When monoclinic SrCa2CoF8 (space group #10) is calculated with r2SCAN+U, the E_f is -3.73 eV/atom.
When rhombohedral K3PbCe3S8 (space group #166) is calculated with r2SCAN+rVV10, the E_f is -1.78 eV/atom.
When triclinic La3CoCu (space group #2) is calculated with DFT (r2SCAN), the E_f is -0.04 eV/atom.
We ran DFT (r2SCAN) on VFe6Ge (space group P4/mmm) and found that its E_f is -0.07 eV/atom.
We ran DFT (r2SCAN) on rhombohedral KSr3PtO6 (space group #167) and found that its E_f is -2.15 eV/atom.
We ran r2SCAN+rVV10 on orthorhombic La3YP4 (space group #65) and found that its E_f is -1.81 eV/atom.
When orthorhombic MgTiAu4 (space group #65) is calculated with DFT (r2SCAN), the E_f is -0.51 eV/atom.
When tetragonal RbKMg2As2 (space group #99) is calculated with r2SCAN+rVV10, the E_f is -0.84 eV/atom.